Calculated properties

W23AgN48 (#5) by r2SCAN meta-GGA => formation energy per atom -0.1 eV atom⁻¹